Computed values

At the DFT-r2SCAN level, Ca<sub>2</sub>Fe<sub>2</sub>O<sub>5</sub> in Pmc2<sub>1</sub> shows a maximum altermagnetic spin splitting of 0.13 eV, an average AM spin splitting of 0.036 eV and a stabilization energy of the best altermagnetic state over the best non-altermagnetic state of 35.4 meV per magnetic atom.
According to r2SCAN+U, CaCrF5 in C2/c has a maximum altermagnetic spin splitting of 0.07 eV, an average AM spin splitting of 0.013 eV and a stabilization energy of the best altermagnetic state over the best non-altermagnetic state of 0.0 meV per magnetic atom.
At the DFT-r2SCAN level, CuF<sub>3</sub> in R-3c shows a maximum altermagnetic spin splitting of 0.12 eV and a stabilization energy of the best altermagnetic state over the best non-altermagnetic state of 44.6 meV per magnetic atom.
According to r2SCAN+U+rVV10, Mn<sub>2</sub>CrI<sub>6</sub> in P2<sub>1</sub>/c has a maximum altermagnetic spin splitting of 0.13 eV, an average AM spin splitting of 0.031 eV and a stabilization energy of the best altermagnetic state over the best non-altermagnetic state of 0.1 meV per magnetic atom.